[PBE+D3(BJ)] AgPb4Se4S4 [R3m] (remark: doubtful: it includes the strain energy of another functional's geometry): heat of formation = -0.09 eV/atom
[DFT (LDA)] tungsten niobium aluminum carbide WNbAlC [P-3m1, trigonal]: heat of formation = -0.32 eV/atom
[DFT-PBEsol] anticotunnite Na₂S: heat of formation = -1.05 eV/atom; vs observed: Na2S (Fm-3m): formation enthalpy -364.8 kJ/mol (298 K)
[SevenNet-0 (machine-learned potential)] chromium chloride CrCl₂ [Pnn2, orthorhombic]: heat of formation = -1.07 eV/atom; vs observed: CrCl2 (orthorhombic, Pnnm): formation enthalpy -395.4 kJ/mol (298 K)
[LAK] ordered InTe₀.₂₅Se₀.₅S₀.₂₅ [Fmm2, orthorhombic] (remark: doubtful: it includes the strain energy of another functional's geometry): heat of formation = -0.57 eV/atom
[DFT-PBEsol] cesium potassium selenide CsKSe [F-43m, cubic]: heat of formation = -1.06 eV/atom
[revTPSS] TiMoRh3Co3 [P-4m2] (remark: doubtful: it includes the strain energy of another functional's geometry): heat of formation = -0.25 eV/atom
[PBE+U] magnesium nickel aluminum oxide MgNi₂Al₂O₇ [C2/c, monoclinic]: heat of formation = -2.23 eV/atom
[DFT-PBEsol] CN₃Nb₂Ta₂ [C2/m, monoclinic]: heat of formation = -1.16 eV/atom
[PET-OMat-S (machine-learned potential)] Ti4SiN3 [P63/mmc]: heat of formation = -1.52 eV/atom
[vdW-DF-C09] Ge₂Te₅V₂ [P-3m1, trigonal], P-3m1 order with 0% unlike pairs (remark: doubtful: it includes the strain energy of another functional's geometry): heat of formation = -0.05 eV/atom
[DFT-r2SCAN] SiGe [P63/mmc]: heat of formation = 0.47 eV/atom
[SevenNet-l3i5 (machine-learned potential)] intermetallic CoCu₂Al₃ [Fmm2, orthorhombic]: heat of formation = -0.18 eV/atom
[PBE+U] KMn4F13 [I-4]: heat of formation = -2.71 eV/atom
[PET-OMAD-S+D3(BJ) (machine-learned potential)] BiSbSe₄Sn [I-4m2, tetragonal]: heat of formation = -0.26 eV/atom
[DFT-PBEsol] InNbO2 [R-3m]: heat of formation = -1.73 eV/atom
[DFT-PBEsol] yttrium scandium indium nitride Y₃Sc₂InN₆ [Cm, monoclinic]: heat of formation = -1.57 eV/atom
[SevenNet-0 (machine-learned potential)] K2NiF4-type Ca2SiO4 [I4/mmm]: heat of formation = -2.93 eV/atom; vs observed: Ca2SiO4 (β, P21/c): formation enthalpy -551.1 kcal/mol, or -3.414 eV/atom (298 K)
[DFT-PBEsol] BiScSeTe₂, atomically thin sheet: heat of formation = -0.77 eV/atom
[DFT-PBEsol] Nb2WMoSi8 [Cmm2]: heat of formation = -0.54 eV/atom
[DFT-PBE] strontium titanium tantalum oxide Sr₂TiTaO₆ [P4/mmm, tetragonal]: heat of formation = -3.19 eV/atom
[DFT-PBEsol] intermetallic TiW₄ [C2/m, monoclinic]: heat of formation = -0.08 eV/atom
[DFT-PBEsol] CdMoO₆Si [P312, trigonal]: heat of formation = -2.06 eV/atom
[PET-MAD-S 1.6 (machine-learned potential)] ordered In₀.₅Al₀.₅As₀.₅Sb₀.₅ [P3m1, trigonal]: heat of formation = -0.34 eV/atom